Simulation summary

MACE-MPA-0 (machine-learned potential) gives Al3GaY2N6 in Cm a B0 of 145 GPa. PBE gives Ag3Pd in I4/mmm (uniaxially strained by +3% along [001], zero transverse strain) (remark: without LO-TO splitting) a highest optical phonon frequency at Γ of 157 cm-1. PBE gives Ga16Ni6PdTa6 in Fm-3m a magnetization M of 0.00 μ_B/atom. PBEsol gives Ga4N2PAs in Pm a mean atomic volume of 16.1 A^3/atom. PBEsol gives Fe2NCl in C2 a mean atomic volume of 12.6 A^3/atom. PBEsol predicts that K3Cl2Br in I4/mmm (+3% axial strain in the [110] direction) has an a of 4.560 angstrom, a lattice parameter c of 18.98 angstrom, a D_calc of 2.257 g cm⁻³, a mean NN distance of 3.118 angstrom, a minimum first-shell coordination distance d_min of Cl of 3.093 angstrom and a largest Cl–ligand distance in the first coordination shell of 3.278 angstrom. HSE06@PBE gives La2LuInO6 in R3 a calculated Eg^dir of 5.560 eV. PBE0@PBE predicts that SnGe2N4 in P2_1/m (biaxially strained by -1.5% in the (100) plane, cell otherwise fixed) has a calculated Eg^dir of 3.499 eV. r2SCAN predicts that a two-dimensional crystal of Sn3ZrS8 has an effective mass of electrons of 0.37 m₀. r2SCAN+rVV10 predicts that ordered Si0.5Ge0.5 in R3m has a calculated Eg^dir of 0.672 eV. LDA predicts that manganese(II) bromide in P4_2/mnm (remark: not the ground state) has a largest local spin magnetic moment μ_spin of 4.370 Bohr magnetons. Experiment gives MnBr2 (trigonal, P-3m1) an ordered moment of 5 μB (for Mn, 1.35 K). PBE predicts that a sheet of GaP (on the lattice of GaAs) has a mean NN distance of 2.368 angstrom, a thickness excluding van der Waals radii of 0.000 angstrom and a mean distance between the phosphorus site and the 3 closest atoms of 2.368 angstrom. r2SCAN gives cubic lead titanate a calculated Eg^dir of 1.965 eV. PBEsol gives rhombohedral Sb in R-3m (+2% biaxial strain in the (0001) plane, other dimensions held) a mean NN distance of 2.958 angstrom, a minimum first-shell coordination distance d_min of Sb of 2.958 angstrom and a largest Sb–ligand distance in the first coordination shell of 3.350 angstrom. r2SCAN predicts that LuGa3O6 in Cm has a calculated bandgap energy of 2.66 eV. PET-OMAD-S (machine-learned potential) gives Ga2AlIn3P3As3 in P31m (biaxial ε∥ = +0.5%, (0001) plane) a mean atomic volume of 24.3 A^3/atom. PBE gives Al2Mo3Nb3 in R32 (biaxial ε∥ = -1%, (0001) plane) a calculated bandgap energy of 0.00 eV. PET-OMat-S (machine-learned potential) gives L12 Pt3Ti (biaxially strained by +1% in the (110) plane, cell otherwise fixed) an energy relative to the unstrained structure of 4.955 meV per atom and an average in-plane stress (σxx + σyy)/2 (tensile > 0) of 5.014 GPa. PBE predicts that Al3P2As in P3m1 has a D_calc of 2.776 g cm⁻³, a mean NN distance of 2.399 angstrom, an a of 3.945 angstrom, a lattice parameter c of 9.667 angstrom and a mean distance between the aluminum site and the 4 closest atoms of 2.417 angstrom. GW (G0W0 from PBE) predicts that cubic strontium titanate (starting from the Pm-3m structure) has a calculated Eg^dir of 3.734 eV. Experiment gives SrTiO3 (Pm-3m) a smallest direct gap of 3.75 eV (cubic perovskite). WC predicts that AlW2Ti2C3 in P3m1 has a DOS near EF (about ±0.4 eV) of 0.292 states/eV per atom. LDA gives aluminum antimonide in F-43m a one-third of the trace of the high-frequency dielectric tensor of 11.80, an orientationally averaged refractive index in the long-wavelength limit of 3.434 and an extraordinary minus ordinary refractive index of 0.000. Experiment gives it an electronic permittivity of 10.2 (cubic) and a refractive index of 3.2 (298 K). r2SCAN+rVV10 predicts that NbTi3C2Si2 in Pmm2 has a calculated bandgap energy of 0.00 eV. PBEsol predicts that CuPt in P4mm (-1.5% axial strain in the [100] direction) has a DOS near EF (about ±0.2 eV) of 0.761 states/eV per atom.